formula & symmetry & theory & remark & result \\
\hline
Br6RuZr & P31m & rVV10 & - & elastic stiffness c33 62.81 GPa; elastic stiffness c44 6.59 GPa; νH 0.272 \\
ordered Sc0.5Ga0.5N & P4/nmm & PBEsol & - & elastic stiffness c33 382.3 GPa; elastic stiffness c44 163.8 GPa; νH 0.231; longitudinal wave speed cL in a polycrystal 8.348 km/s; shear sound speed (polycrystalline) 4.938 km/s; Debye temperature derived from elastic moduli 746.1 K \\
ordered Mg0.2Cd0.4Zn0.4O & R3m & PBEsol & - & elastic stiffness c33 217.4 GPa; elastic stiffness c44 20.69 GPa; νH 0.390; longitudinal wave speed cL in a polycrystal 5.220 km/s; shear sound speed (polycrystalline) 2.221 km/s; Debye temperature derived from elastic moduli 314.8 K \\
Ir5InAl4 & P4/mmm & PBEsol & - & elastic stiffness c33 337.5 GPa; elastic stiffness c44 107.7 GPa; νH 0.294; longitudinal wave speed cL in a polycrystal 5.194 km/s; shear sound speed (polycrystalline) 2.803 km/s; Debye temperature derived from elastic moduli 386.3 K \\
Al4Ga2NiY & P4/mmm & PBEsol & - & elastic stiffness c33 153.5 GPa; elastic stiffness c44 70.64 GPa; νH 0.244; longitudinal wave speed cL in a polycrystal 6.132 km/s; shear sound speed (polycrystalline) 3.569 km/s; Debye temperature derived from elastic moduli 458.7 K \\
AgBaSr & I4mm & HSE06 & - & elastic stiffness c33 28.63 GPa; elastic stiffness c44 8.87 GPa; νH 0.264; longitudinal wave speed cL in a polycrystal 2.520 km/s; shear sound speed (polycrystalline) 1.427 km/s; Debye temperature derived from elastic moduli 135.9 K \\
AlHf4Ni & I422 & r2SCAN & - & elastic stiffness c33 141.8 GPa; elastic stiffness c44 26.74 GPa; νH 0.405; longitudinal wave speed cL in a polycrystal 3.675 km/s; shear sound speed (polycrystalline) 1.468 km/s; Debye temperature derived from elastic moduli 185.9 K \\
SnSi5 & I-4m2 & PBEsol & - & elastic stiffness c33 134.1 GPa; elastic stiffness c44 60.90 GPa; νH 0.241; Vickers hardness (empirical model) 7.736 GPa; longitudinal wave speed cL in a polycrystal 6.802 km/s; shear sound speed (polycrystalline) 3.973 km/s \\
GePtZn2 & P63/mmc & PBEsol & - & elastic stiffness c33 247.8 GPa; elastic stiffness c44 23.64 GPa; νH 0.395; longitudinal wave speed cL in a polycrystal 4.037 km/s; shear sound speed (polycrystalline) 1.682 km/s; Debye temperature derived from elastic moduli 226.3 K \\
AsCu4 & I4/m & PBEsol & - & elastic stiffness c33 184.3 GPa; elastic stiffness c44 51.76 GPa; νH 0.377; longitudinal wave speed cL in a polycrystal 4.692 km/s; shear sound speed (polycrystalline) 2.084 km/s; Debye temperature derived from elastic moduli 303.3 K \\
In2OSi & I-42d & HSE06 & - & elastic stiffness c33 112.0 GPa; elastic stiffness c44 37.26 GPa; νH 0.363 \\
BaCdInPt2 & F222 & PBEsol & doubtful: it relaxed to a cell whose proportions differ from the given one's by over 8% & elastic stiffness c33 137.9 GPa; elastic stiffness c44 25.24 GPa; νH 0.377; longitudinal wave speed cL in a polycrystal 3.283 km/s; shear sound speed (polycrystalline) 1.457 km/s; Debye temperature derived from elastic moduli 171.5 K \\